DFT results

Task: estimate the r2SCAN result for ScSO (Cm) (remark: doubtful: the cell and its end members may not have kept one structure).
Answer: mixing energy relative to ScO<sub>2</sub> and ScS<sub>2</sub> in the C2/m structure 98.69 meV per atom